Computed values

Calculations on ordered K0.5Na0.5Ta0.5Nb0.5O3 [Pmmm, No. 47] (biaxial ε_∥ = -0.8%, (100) plane) with PBEsol yield a volume of 12 Å3/atom.

Calculations on AuHf2 [I4/mmm, No. 139] (biaxial ε_∥ = +1.5%, (001) plane) with SCAN yield a theoretical VBM–CBM gap of 0.0 eV.

Calculations on NbSi2Ti [Immm, No. 71] with r2SCAN yield an electronic density of states near the Fermi level (within about 0.2 eV) of 0.438 states/eV per atom and a mean carrier speed at the Fermi energy of 5.617 10⁵ m/s.

Calculations on TiWAs2 [Imm2] (+1% biaxial strain in the (010) plane) with rSCAN yield a total energy per atom referenced to zero strain of 2.347 meV atom⁻¹ and a mean in-plane stress (negative in compression) of 2.565 GPa.

Calculations on Fe3Li4NbO8 [C2/m, No. 12] with PBE+U yield a largest atomic spin magnetic moment of 4.260 μB.

With PBEsol, we obtain for MgGeSi [R3m] an electronic density of states near the Fermi level (within about 0.2 eV) of 0.270 states/eV per atom and a mean carrier speed at the Fermi energy of 7.878 10⁵ m/s.

Calculations on PdRb2Te2 [Immm, No. 71] (biaxial ε_∥ = +1.5%, (001) plane) with PET-OMat-S (machine-learned potential) yield a volume of 37 Å3/atom.

Calculations on CaF2 [P42/mnm, No. 136] (biaxial ε_∥ = +1.2%, (001) plane) with PBE yield a static ε_r of 7. Experimentally, unstrained CaF2 (fluorite, Fm-3m) has a static permittivity of 6.8.

With MACE-MPA-0 (machine-learned potential), we obtain for Ni2O4Zn [Imma, No. 74] (uniaxial [100] strain of -1.5%) (remark: doubtful) a total energy per atom referenced to zero strain of -0.918 meV atom⁻¹ and an applied uniaxial stress (σ > 0 for tension) of 0.379 GPa.

With PET-OMat-S (machine-learned potential), we obtain for PdPt3 [Pmmm] a volume of 16 Å3/atom.

With SCAN, we obtain for Ge4Si3Ta [P-4m2, No. 115] an electronic density of states near the Fermi level (within about 0.2 eV) of 0.501 states/eV per atom.

With HSE06@PBE, we obtain for LuO7Si2Y [C2, No. 5] (uniaxial [010] strain of +2.25%) a theoretical VBM–CBM gap of 6.7 eV.

With PBE, we obtain for NiPdPtRu3 [Pmm2, No. 25] a longest Pd bond length in the first coordination shell of 2.790 Å.

With PW91, we obtain for In2PAs [P-4m2] (+2% biaxial strain in the (110) plane) a total energy per atom referenced to zero strain of 4.487 meV atom⁻¹ and a mean in-plane stress (negative in compression) of 1.425 GPa.

Calculations on ordered Ba0.5Sr0.5Zr0.5Ti0.5O3 [Pmm2, No. 25] with PBEsol yield a volume of 13 Å3/atom.

With PBE+D3(BJ), we obtain for HfS3 [P21/m, No. 11] (biaxial ε_∥ = +3%, (001) plane) a conduction-band effective mass of 0.65 m₀.